{"compound": "Li2Mg3As2S", "space_group": "#123", "system": "neutral Mg vacancy defect (VMg) (6-fold site), 32-atom supercell", "method": "GGA-PBE", "density of states within about 0.4 eV of the Fermi level [states/eV per atom]": 0.317}
{"compound": "Ni3Te4", "space_group": "#12", "method": "LAK", "density of states within about 0.4 eV of the Fermi level [states/eV per atom]": 0.557}
{"compound": "Ba3ZrNb2O9", "space_group": "#164", "system": "Bi-for-Nb substitution (BiNb), with 25% bismuth", "method": "AM05", "density of states within about 0.4 eV of the Fermi level [states/eV per atom]": 0.143}
{"compound": "Ti4Ge3Si5", "space_group": "C2", "system": "Sb substituting for Si (next to 3 Ge, 2 Si and 5 Ti), 6.67% Sb", "method": "GGA-PBEsol", "density of states within about 0.4 eV of the Fermi level [states/eV per atom]": 0.347}
{"compound": "TiPdGe", "space_group": "#157", "system": "neutral Ge vacancy defect (VGe) (next to 6 Pd and 3 Ti), 27-atom supercell", "method": "GGA-PBE", "density of states within about 0.4 eV of the Fermi level [states/eV per atom]": 0.669}
{"compound": "ScIrAs", "space_group": "P-62m", "system": "S substituting for As (next to 6 Ir and 3 Sc), 11.1% S", "method": "vdW-DF-cx", "density of states within about 0.4 eV of the Fermi level [states/eV per atom]": 0.419}
{"compound": "Nb2MoN3", "space_group": "P-6m2", "system": "C substituting for N (next to 3 Mo and 3 Nb), 1 in 12", "method": "GGA-PBE", "density of states within about 0.4 eV of the Fermi level [states/eV per atom]": 0.243}
{"compound": "HgSiCSe", "system": "neutral Se antisite on the Si site (SeSi) in a sheet, +1.5% in-plane biaxial strain, 36-atom supercell", "method": "GGA-PBE", "density of states within about 0.4 eV of the Fermi level [states/eV per atom]": 0.243}
{"compound": "ZrMo2", "space_group": "I41/amd", "system": "neutral Zr vacancy, under -0.8% of biaxial strain in the (001) plane, 24-atom cell", "method": "DFT-LDA", "density of states within about 0.4 eV of the Fermi level [states/eV per atom]": 0.856}
{"compound": "ScInGa2Se6", "space_group": "#164", "method": "r2SCAN+SOC", "density of states within about 0.4 eV of the Fermi level [states/eV per atom]": 0.306}
{"compound": "NbMoGe4", "space_group": "#26", "method": "LDA (VWN)", "density of states within about 0.4 eV of the Fermi level [states/eV per atom]": 0.373}
{"compound": "Ti3Nb3Al2C4", "space_group": "#164", "system": "In-for-Al substitution (InAl), with 16.7% indium", "method": "optB88-vdW", "density of states within about 0.4 eV of the Fermi level [states/eV per atom]": 0.315}
{"compound": "WMoC2", "space_group": "Pmm2", "system": "neutral W vacancy, 32-atom cell", "method": "GGA-PBEsol", "density of states within about 0.4 eV of the Fermi level [states/eV per atom]": 0.309}
{"compound": "Lu2AlGaB8", "space_group": "#38", "system": "neutral Ga antisite on the B site (GaB) (site 2 of 5), 24-atom supercell", "method": "r²SCAN", "density of states within about 0.4 eV of the Fermi level [states/eV per atom]": 0.131}
{"compound": "Si4GeC3", "space_group": "#215", "system": "neutral Si antisite on the C site (SiC), 32-atom supercell", "method": "revPBE", "remark": "doubtful", "density of states within about 0.4 eV of the Fermi level [states/eV per atom]": 0.098}
{"compound": "SnGe2WO8", "space_group": "#35", "system": "B-for-Ge substitution (BGe) (site 2 of 2), 1 of 4 replaced", "method": "GGA-PBE", "density of states within about 0.4 eV of the Fermi level [states/eV per atom]": 0.217}